Calculated properties

Compound, Case, Functional, Remark, Base-10 logarithm of the reverse rate coefficient in s⁻¹ at 250 °C
bare molybdenum(110), "reaction C6H17N2Si* → CH2* + C5H15N2Si* at a full inhibitor layer of bis(dimethylamino)dimethylsilane (bound by SiMe2(NMe2)2 → SiC6H17N2* + ½ H2; 2.0 per nm²), in-plane cell area 1.54 nm²", transition-state theory on optB88-vdW//r²SCAN+rVV10, r2SCAN+rVV10 missed its lab check on layers' densities and losses; the products may lie far above their lowest places; with estimated vibrations, 8.5